Simulation summary

DD-RSH-CAM predicts that Gd on Mo's site in 2H-MoTe2 (space group P63/mmc) (remark: the carriers may be the host's own; this method missed its lab check; 4f levels left out) has a transition level above valence band (0/-1) of 0.38 eV, a transition level below conduction band (0/-1) of 0.76 eV, a transition level above valence band (-1/-2) of 0.69 eV and a transition level below conduction band (-1/-2) of 0.45 eV.
HSE06 hybrid DFT gives near-interface Zn_Hf in an a-HfO₂/a-InGaZnO₄ stack (interface 2, depth 2.6 Å into a-HfO₂, 6 oxygen neighbors) (remark: one site in one model; a metastable level; this method missed its lab check; includes rebonding) a vertical level above valence band of amorphous InGaZnO4 (charge -1 to -2) of 3.12 eV, a relaxation energy after the vertical transition (charge -1 to -2) of 1.68 eV and a mass-weighted displacement ΔQ between the charge states (-1/-2) of 7.0 amu^½ Å.
r2SCAN-D4//ωB97X-D3(BJ) gives the gas-phase protolysis MoO2(acac)2 + CH3CH(CH3)OH → MoO2(CH3CH(CH3)O)(acac) + Hacac (Hacac: acetylacetone (enol), acac: acetylacetonate) (remark: the same calculation in ωB97M-V missed its lab check on transition metals' reaction enthalpies) a reaction enthalpy at 298 K of 15.9 kJ/mol.
HSE06 hybrid DFT predicts that the (Cl_O + Ga_Al) complex in alpha-alumina (lowest-energy configuration for each charge state) (remark: not checked against measurements) has a lowest principal value of the elastic dipole (positive if it expands the crystal) (charge -1, Fermi level at the valence band top) of 25.5 eV, a middle principal value of the elastic dipole (positive if it expands the crystal) (charge -1, Fermi level at the valence band top) of 44.4 eV and a highest principal value of the elastic dipole (positive if it expands the crystal) (charge -1, Fermi level at the valence band top) of 51.2 eV.
r2SCAN meta-GGA predicts that Ca on Hf's site next to W on Hf's site in monoclinic HfO2 (space group P21/c) (charge 0) (remark: such values missed their lab check) has an initial-state O 1s binding-energy shift from the perfect crystal (one atom 3.1 Å from the defect's centre) of 0.26 eV, an initial-state O 1s binding-energy shift from the perfect crystal (one atom 3.2 Å from the defect's centre) of -0.35 eV, an initial-state O 1s binding-energy shift from the perfect crystal (one atom 3.3 Å from the defect's centre) of 0.54 eV, an initial-state O 1s binding-energy shift from the perfect crystal (one atom 3.5 Å from the defect's centre) of -0.49 eV, an initial-state O 1s binding-energy shift from the perfect crystal (one atom 3.7 Å from the defect's centre) of 0.52 eV and an initial-state O 1s binding-energy shift from the perfect crystal (one atom 4.0 Å from the defect's centre) of -0.49 eV.
PBEsol on r2SCAN geometries predicts that interstitial Li in amorphous Ru₇₀Ta₃₀ (optimized from starting points in the largest free-volume pockets, avg. over sites) (remark: not checked against measurements; a learned potential made the glass) has a solution energy (against bulk Li) of 0.46 eV and a solution energy at the easiest hop's saddle (against bulk Li) of 1.67 eV.
r2SCAN ΔSCF predicts that a Ga atom (neighbours O at 1.83, 1.84 and 1.93 Å; H at 1.55 Å; nearest metal Zn at 2.97 Å; 1.55 Å from the defect) at an O vacancy holding one H (charge -1; as H on metal; the missing O was bonded to 3 Ga; nearest metals Ga at 1.6 Å, Ga at 2.1 Å, Ga at 2.2 Å, Zn at 3.2 Å and Ga at 3.6 Å) in amorphous Ga-Zn oxide (Ga:Zn = 5:1) (remark: not checked against measurements; a learned potential made the glass; metals trap two of the electrons; without the cell's charged background, about 0.2 eV higher per unit of positive charge) has a core-level Ga 2p binding-energy shift (relative to its element's mean in the defect-free film) of -0.46 eV.
r2SCAN ΔSCF on r2SCAN+rVV10 geometries predicts that an N atom (bonded to 2 H and C, and to Ti of the surface) of intact adsorbed BuNH2 on OH-terminated anatase TiO₂(001) (4.7 terminal OH nm⁻²) (surface coverage 0.78 nm⁻²) (remark: not checked against measurements; the real surface's full reconstruction is left out; at best metastable, as a reacted form is lower) has a core-level N 1s binding-energy shift (relative to N bonded to 2 H and C in gaseous BuNH2) of 0.56 eV, an initial-state part of the N 1s shift (relative to N bonded to 2 H and C in gaseous BuNH2) of 2.43 eV and a final-state (screening) part of the N 1s shift (relative to N bonded to 2 H and C in gaseous BuNH2) of -1.87 eV.
r2SCAN+rVV10 predicts that the reaction Y-O + NH3 → Y-NH2 + H-O of one molecule with one Y-O bond in amorphous Y2O3 (at one 2.16 Å bond picked as typical, with the attacked Y bonded to 6 O, and the leaving O to 4 Y at angles of 87°, 100° and 105° to the bond, with the molecule beside it, before it reacts) (remark: a learned potential made the glass; other bonds change too) has a distance from the attacked Y to the leaving O of 2.45 Å, a distance from the attacked Y to the molecule's N of 2.50 Å, a distance from the molecule's N to the transferred H of 1.07 Å and a distance from the leaving O to the transferred H of 1.54 Å.
PBEsol on HSE06 geometries predicts that interstitial H (charge -1; 0.1 Å into the amorphous Si4O5N2 from the interface; nearest its centre are H at 0.0 Å, Si at 1.5 Å and O at 2.4 Å) in a stack of Si₄O₅N₂/Si(001) (remark: atoms' shifts narrowly missed their lab check; one small model of the interface) has an initial-state Si 2p binding-energy shift caused by the defect (one atom 1.5 Å from the defect's centre) of -1.25 eV, an initial-state O 1s binding-energy shift caused by the defect (one atom 2.4 Å from the defect's centre, the lower in value of 2 sorts there) of -0.97 eV, an initial-state O 1s binding-energy shift caused by the defect (one atom 2.4 Å from the defect's centre, the higher in value of 2 sorts there) of -0.63 eV, an initial-state N 1s binding-energy shift caused by the defect (one atom 2.5 Å from the defect's centre) of -0.57 eV, an initial-state Si 2p binding-energy shift caused by the defect (one atom 2.9 Å from the defect's centre) of -0.73 eV and an initial-state Si 2p binding-energy shift caused by the defect (one atom 3.0 Å from the defect's centre) of -0.26 eV.
r2SCAN meta-GGA gives In₂O₃ (Ia-3) doped on O sites at an atomic ratio Br/(Br + O) = 4.17% (1.9×10²¹ cm⁻³) (periodically repeated neutral dopants, lattice constants fixed at the undoped r2SCAN values, no SOC) (remark: not checked against measurements) a computed mean energy of the impurity band in the gap (above the valence band edge) of 0.11 eV, a computed bottom of the impurity band in the gap (above the valence band edge) of 0.04 eV, a computed top of the impurity band in the gap (above the valence band edge) of 0.15 eV, a filling of the impurity band in the gap of 100 %, a share on Br of the impurity band in the gap of 12 % and a share on Br's neighbors of the impurity band in the gap of 2 %.
rev-vdW-DF2 predicts that Al(C₂H₅) adsorbed on the Al-terminated Al₃Ti(110) surface pre-covered by 10.7 C nm⁻² (simulation cell of 1.4 nm² in the surface plane) (remark: the surface itself rearranges; the layer has a lower arrangement that the search missed; may include a further rebuilding of the surface) has a shortest bond from adsorbate Al to surface Al of 2.59 Å, a shortest bond from adsorbate Al to surface Ti of 2.76 Å, a Al-C bond length within the adsorbate of 1.97 Å, a longest C-H bond length within the adsorbate of 1.11 Å and a C-C bond length within the adsorbate of 1.54 Å.